{"formula": "OH-terminated amorphous SiO2 (4.1 OH nm⁻²)", "case": "O atom (in C4H11O3Si; bonded to C and Si) of the adsorbed product of the step O-Si(OEt)3* + H2O → O-Si(OH)(OEt)2* + EtOH (earlier: Si(OEt)4 binds at O-H and loses OEt as EtOH), surface coverage 0.69 nm⁻²", "xc": "r2SCAN ΔSCF on r2SCAN+rVV10 geometries", "remark": "its lab check passed, but had no case like this; one small patch, and a learned potential made the glass; the surface is metastable, as it has a lower form; the product may have lower forms", "E_B(O 1s) (adsorbate-free surface E_vac = 0, calibrated to one experimental line) [eV]": 537.80, "ΔBE(O 1s) vs. the substrate peak [eV]": -0.41, "initial-state term of ΔE_B(O 1s) relative to the substrate line [eV]": -0.65, "O 1s core-level shift from the substrate line (final-state part only) [eV]": 0.24}
{"formula": "OH-terminated amorphous HfO2 (6.7 OH nm⁻²)", "case": "surface O atom (bonded to H and 2 Hf, and to Zr of the adsorbate; 2.2 Å below the adsorbate-free surface's top heavy atom) beside intact adsorbed ZrCl4, surface coverage 0.84 nm⁻²", "xc": "r2SCAN ΔSCF on r2SCAN+rVV10 geometries", "remark": "its lab check passed, but had no case like this; one small patch, and a learned potential made the glass; a bond of the surface opens", "E_B(O 1s) (adsorbate-free surface E_vac = 0, calibrated to one experimental line) [eV]": 536.64, "ΔBE(O 1s) vs. the substrate peak [eV]": 2.29, "initial-state term of ΔE_B(O 1s) relative to the substrate line [eV]": 1.47, "O 1s core-level shift from the substrate line (final-state part only) [eV]": 0.82}
{"formula": "clean α-Al2O3(0001)", "case": "surface O atom (bonded to 3 Al, and to In of the adsorbate; 0.2 Å below the adsorbate-free surface's top heavy atom; one of 3 alike) beside reacted InMe3 (split into CH3In (on O) and 2 × CH3 (on Al)), surface coverage 0.73 nm⁻²", "xc": "r2SCAN ΔSCF on r2SCAN+rVV10 geometries", "remark": "its lab check passed, but had no case like this; other products may be lower", "E_B(O 1s) (adsorbate-free surface E_vac = 0, calibrated to one experimental line) [eV]": 535.84, "ΔBE(O 1s) vs. the substrate peak [eV]": 0.50, "initial-state term of ΔE_B(O 1s) relative to the substrate line [eV]": 0.42, "O 1s core-level shift from the substrate line (final-state part only) [eV]": 0.08}